DFT results

| Compound | Symmetry | Case | Theory | Result |
|---|---|---|---|---|
| tetragonal HfTaC₂ | P4/mmm | keeping the TiTaC₂ lattice | GGA-PBE | mean distance to the nearest neighbour 2.201 Å; mean distance from the Hf site to its 6 nearest neighbours 2.207 Å |
| Zn5S3SeTe | R3m | - | PET-OMat-S (machine-learned potential) | energy of formation -0.68 eV per atom |